Formula, Space group, Method, Remark, net magnetic moment μ [Bohr magnetons per atom]
Pt5Cr3, P4/mmm, PBEsol, doubtful: it relaxed to a cell whose proportions differ from the given one's by over 8%, 0.08